First-principles data

## orthorhombic antipolar Hf₀.₅Zr₀.₅O₂ (space group No. 61, Pbca) containing titanium on 6.25% of its cation sites, Hf₁₅Zr₁₅Ti₂O₆₄ SQS supercell, one configuration, matched to the polar phase's (001) plane at +2% biaxial strain, own lowest-energy orientation
r²SCAN+rVV10 results
effective coordination number around Ti: 6.1
average bond distance of Ti to its bonded neighbors: 2.048 Å
effective coordination number around Hf: 6.8
average bond distance of Hf to its bonded neighbors: 2.147 Å
effective coordination number around Zr: 6.8
average bond distance of Zr to its bonded neighbors: 2.159 Å

## non-polar orthorhombic (Pbcn) HfO2 with Ti on 25% of the cation sites, stress-free, one quasi-random Hf24Ti8O64 cell
r²SCAN+rVV10 results
effective coordination number around Ti: 5.5
average bond distance of Ti to its bonded neighbors: 1.960 Å
effective coordination number around Hf: 5.8
average bond distance of Hf to its bonded neighbors: 2.073 Å
effective coordination number around O: 2.8
average bond distance of O to its bonded neighbors: 2.040 Å

## Sr₃Ti₂O₇ in the Ruddlesden-Popper structure, pseudomorphic (001) layer on SrRuO₃, I4/mmm symmetry
r²SCAN+rVV10 results
remark: not checked against measurements
effective number of nearest neighbors around Ti: 6
maximum Ti displacement from the ideal position: 0.04 Å
maximum O displacement from the ideal position: 0.05 Å

## Ti-doped m-HfO₂ (P21/c), 6.25 cat% Ti, Hf₃₀Ti₂O₆₄ SQS supercell, one configuration, matched to the polar phase's (111) plane at +2% biaxial strain, own lowest-energy orientation
r²SCAN+rVV10 results
effective coordination number around Ti: 6.1
average bond distance of Ti to its bonded neighbors: 2.024 Å
effective coordination number around Hf: 6.7
average bond distance of Hf to its bonded neighbors: 2.122 Å
effective coordination number around O: 3.4
average bond distance of O to its bonded neighbors: 2.112 Å

## rutile TiO₂ supercell (8 formula units) containing 2 interstitial H plus 2 Sc substituting for Ti, most favorable arrangement found, P1 symmetry, no external stress
r²SCAN+rVV10 results
remark: not checked against measurements
effective number of nearest neighbors around Ti: 5.3
maximum Ti displacement from the ideal position: 0.27 Å
maximum O displacement from the ideal position: 0.35 Å
average length of the bonds to hydrogen: 0.984 Å
smallest nearest-neighbor distance around H: 0.984 Å
effective number of nearest neighbors around H: 1

## perovskite CaTiO3, (001) film at -1% biaxial strain, space group Pm
r²SCAN+rVV10 results
remark: not checked against measurements
effective number of nearest neighbors around Ti: 6
maximum Ti displacement from the ideal position: 0.05 Å
maximum O displacement from the ideal position: 0.46 Å

## polar o-ZrO₂ with 6.25% of the cations replaced by Ti, (111) film, biaxial strain ε = +3%, one quasi-random cation arrangement in a Zr₃₀Ti₂O₆₄ cell
r²SCAN+rVV10 results
remark: the polar phase is strongly distorted
effective coordination number around Ti: 5.4
average bond distance of Ti to its bonded neighbors: 1.970 Å
effective coordination number around Zr: 6.3
average bond distance of Zr to its bonded neighbors: 2.140 Å
effective coordination number around O: 3.1
average bond distance of O to its bonded neighbors: 2.128 Å

## perovskite-type SrTiO₃, (110) thin film, +1% in-plane biaxial strain, Cc symmetry
r²SCAN+rVV10 results
remark: not checked against measurements; its symmetry isn't settled
effective number of nearest neighbors around Ti: 5.8
maximum Ti displacement from the ideal position: 0.10 Å
maximum O displacement from the ideal position: 0.12 Å

## rutile TiO₂ with 2 Ti replaced by Al and 1 oxygen vacancy in a supercell of 8 formula units, lowest arrangement found, (110) film strained 50% of the way to the lattice of IrO2, space group Cm
r²SCAN+rVV10 results
remark: not checked against measurements
effective number of nearest neighbors around Ti: 5.3
maximum Ti displacement from the ideal position: 0.43 Å
maximum O displacement from the ideal position: 0.29 Å

## 8-formula-unit SrTiO₃ perovskite supercell with 1 Nb substituted for Ti and 1 N for O, most favorable arrangement found, P1 symmetry, no external stress
r²SCAN+rVV10 results
remark: not checked against measurements
effective number of nearest neighbors around Ti: 5.8
maximum Ti displacement from the ideal position: 0.12 Å
average length of the bonds to niobium: 1.978 Å
smallest nearest-neighbor distance around Nb: 1.845 Å
effective number of nearest neighbors around Nb: 5.6
maximum Nb displacement from the ideal position: 0.16 Å

## anatase TiO₂:Al (2 Al replacing Ti, 1 O vacancy, 8-formula-unit cell), film orientation: (001), biaxial strain: -2%, space group: P1, configuration: lowest in energy found
r²SCAN+rVV10 results
remark: not checked against measurements; the anatase cell is partly reconstructed; functionals give different forms of the anatase cell
effective number of nearest neighbors around Ti: 5.6
maximum Ti displacement from the ideal position: 0.64 Å
maximum O displacement from the ideal position: 1.21 Å

## Zn/Ti co-doped zinc-blende Al₀.₆₇Sc₀.₃₃N (4.17% Zn and 4.17% Ti, as fractions of cation sites), no applied stress, one SQS realization with cell contents Al₂₈Sc₁₆Ti₂Zn₂N₄₈
r²SCAN+rVV10 results
effective coordination number around Ti: 4.0
average bond distance of Ti to its bonded neighbors: 1.929 Å
effective coordination number around N: 3.8
average bond distance of N to its bonded neighbors: 1.955 Å

## rutile TiO₂ with 1 Ti replaced by Ca and 2 by Ta in a supercell of 16 formula units, most favorable arrangement found, P1 symmetry, no external stress
r²SCAN+rVV10 results
remark: not checked against measurements; the rutile cell can't hold a distortion that may lower it
effective number of nearest neighbors around Ti: 5.8
maximum Ti displacement from the ideal position: 0.13 Å
average length of the bonds to tantalum: 1.979 Å
smallest nearest-neighbor distance around Ta: 1.930 Å
effective number of nearest neighbors around Ta: 6
maximum Ta displacement from the ideal position: 0.06 Å

## antipolar Pbca Hf₀.₅Zr₀.₅O₂ co-doped with 12.5% La and 6.25% Ti on the cation sublattice and charge-compensated by 3.12% vacancies on the O sublattice, no applied stress, one SQS realization with cell contents Hf₁₃Zr₁₃La₄Ti₂O₆₂
r²SCAN+rVV10 results
effective coordination number around Ti: 4.8
average bond distance of Ti to its bonded neighbors: 1.938 Å
effective coordination number around O: 3.2
average bond distance of O to its bonded neighbors: 2.128 Å

## 8-formula-unit perovskite SrTiO₃ cell containing 1 Ga and 1 Ta in place of Ti atoms, lowest arrangement found, stress-free, space group R3
r²SCAN+rVV10 results
remark: not checked against measurements
effective number of nearest neighbors around Ti: 5.9
maximum Ti displacement from the ideal position: 0.05 Å
average length of the bonds to gallium: 1.981 Å
smallest nearest-neighbor distance around Ga: 1.977 Å
effective number of nearest neighbors around Ga: 6
maximum Ga displacement from the ideal position: 0.02 Å

## W-substituted anatase TiO₂ with 2 of the Ti atoms replaced and 1 removed in every 8 formula units, most favorable arrangement found, P2 symmetry, no external stress
r²SCAN+rVV10 results
remark: not checked against measurements
effective number of nearest neighbors around Ti: 5.6
maximum Ti displacement from the ideal position: 0.17 Å
maximum O displacement from the ideal position: 0.33 Å

## P21/c Hf₀.₅Zr₀.₅O₂ co-doped with 12.5% Al and 6.25% Ti on the cation sublattice, charge-compensated by vacancies on 3.12% of O sites, no applied stress, one SQS realization with cell contents Hf₁₃Zr₁₃Al₄Ti₂O₆₂
r²SCAN+rVV10 results
effective coordination number around Ti: 5.5
average bond distance of Ti to its bonded neighbors: 1.964 Å
effective coordination number around O: 3.2
average bond distance of O to its bonded neighbors: 2.075 Å

## perovskite BaTiO3 with 1 Ba vacancy and 1 O vacancy in 8 formula units, lowest arrangement found, stress-free, space group Cm
r²SCAN+rVV10 results
remark: not checked against measurements
effective number of nearest neighbors around Ti: 4.8
maximum Ti displacement from the ideal position: 0.27 Å
maximum O displacement from the ideal position: 0.23 Å

## 8-formula-unit perovskite SrTiO₃ cell containing 1 Al and 1 Nb in place of Ti atoms, configuration: lowest-energy found, stress: none, space group: Pm
r²SCAN+rVV10 results
remark: not checked against measurements
effective number of nearest neighbors around Ti: 5.9
maximum Ti displacement from the ideal position: 0.08 Å
average length of the bonds to niobium: 1.972 Å
smallest nearest-neighbor distance around Nb: 1.963 Å
effective number of nearest neighbors around Nb: 6
maximum Nb displacement from the ideal position: 0.01 Å

## anatase TiO₂:Gd (2 Gd replacing Ti, 1 O vacancy, 16-formula-unit cell), most favorable arrangement found, P1 symmetry, no external stress
r²SCAN+rVV10 results
remark: not checked against measurements; the anatase cell is probably only metastable
effective number of nearest neighbors around Ti: 5.5
maximum Ti displacement from the ideal position: 0.40 Å
maximum O displacement from the ideal position: 0.65 Å

## perovskite CaTiO3 with 1 Al for Ti and 1 interstitial H in 8 formula units, lowest arrangement found, stress-free, space group P1
r²SCAN+rVV10 results
remark: not checked against measurements
effective number of nearest neighbors around Ti: 5.9
maximum Ti displacement from the ideal position: 0.21 Å
average length of the bonds to aluminum: 1.916 Å
smallest nearest-neighbor distance around Al: 1.857 Å
effective number of nearest neighbors around Al: 5.9
maximum Al displacement from the ideal position: 0.08 Å

## orthorhombic antipolar HfO₂ (space group No. 61, Pbca) containing titanium on 12.5% of its cation sites, no applied stress, one SQS realization with cell contents Hf₂₈Ti₄O₆₄
r²SCAN+rVV10 results
effective coordination number around Ti: 6.5
average bond distance of Ti to its bonded neighbors: 2.042 Å
effective coordination number around Hf: 6.9
average bond distance of Hf to its bonded neighbors: 2.129 Å
effective coordination number around O: 3.4
average bond distance of O to its bonded neighbors: 2.114 Å

## perovskite SrTiO₃ with 1 Ca substituting for Ti and 1 O vacancy per 8 formula units, most favorable arrangement found, P1 symmetry, no external stress
r²SCAN+rVV10 results
remark: not checked against measurements
effective number of nearest neighbors around Ti: 5.5
maximum Ti displacement from the ideal position: 0.18 Å
average length of the bonds to calcium: 2.152 Å
smallest nearest-neighbor distance around Ca: 2.143 Å
effective number of nearest neighbors around Ca: 5
maximum Ca displacement from the ideal position: 0.10 Å

## perovskite SrTiO3 with 2 Y for Ti and 1 O vacancy in 4 formula units, lowest arrangement found, stress-free, space group Pm
r²SCAN+rVV10 results
remark: not checked against measurements
effective number of nearest neighbors around Ti: 5
maximum Ti displacement from the ideal position: 0.29 Å
average length of the bonds to yttrium: 2.240 Å
smallest nearest-neighbor distance around Y: 2.173 Å
effective number of nearest neighbors around Y: 5.9
maximum Y displacement from the ideal position: 0.06 Å